{"compound": "NiSiC", "space_group": "F-43m", "method": "DFT (LDA)", "V/N [Å^3/atom]": 10}
{"compound": "Cr2Tl intermetallic", "space_group": "I4/mmm", "system": "-3% biaxial strain in the (001) plane", "method": "DFT-r2SCAN", "V/N [Å^3/atom]": 15}